r²SCAN gives In5Bi (R32) a bare plasma frequency ω_pl of 7.10 eV, a root mean square (RMS) electron velocity on the Fermi surface of 10.8 ×10⁵ m/s, a resistivity–mean free path product (ρλ) of 11.1 ×10⁻¹⁶ Ω m², a lowest Drude plasma frequency of 5.81 eV, a max. plasma freq. of 7.66 eV and a resistivity–mean free path product along the best axis of 9.87 ×10⁻¹⁶ Ω m².